{"formula": "Li", "sg": "Fm-3m", "xc": "DFT (PBEsol)", "lattice parameter a [Å]": 4.324, "mass per unit volume [g/cc]": 0.570, "average nearest-neighbor distance [Å]": 3.057, "measured": "a = 4.4 Å (fcc), density = 0.5445 g/cm³ (ccp, 78 K)"}
{"formula": "anatase-type ZrO2", "sg": "I41/amd", "xc": "DFT (PBEsol)", "Hill shear modulus [GPa]": 38.00, "isotropic Young's modulus in the Voigt–Reuss–Hill (VRH) scheme [GPa]": 106.7, "elastic modulus C11 [GPa]": 332.8, "elastic modulus C12 [GPa]": 108.2, "elastic modulus C13 [GPa]": 143.3, "elastic modulus C33 [GPa]": 218.9, "measured": "ZrO2 (monoclinic, P21/c): shear modulus = 96.3 GPa (polycrystal, 298 K); ZrO2 (phase not stated): Young's modulus = 190 GPa (298 K)"}
{"formula": "NaNCO", "sg": "R3m", "case": "external pressure of 5 GPa", "xc": "DFT (PBEsol)", "me* [m0]": 0.62}
{"formula": "NaLi2Sb", "sg": "Fm-3m", "xc": "DFT-LDA", "calculated direct gap Eg,dir [eV]": 1.940}